We ran r2SCAN+rVV10 on dicarbonyl(cyclopentadienyl)(ethyl)ruthenium adsorbed on a full inhibitor layer of acetylacetone (enol) (bound by Hacac → C5H7O2* + ½ H2; 3.4 per nm²), less one molecule per cell, on TiN(100) (clean surface) (surface cell area 1.78 nm²) (remark: its electronic state is in doubt) and found that its shortest distance from the molecule's O to the surface's Ti is 3.47 Å, its vertical distance of the precursor's Ru above the undisturbed layer's highest heavy atom is 2.1 Å and its Bader net charge of the adsorbate is -0.02 e.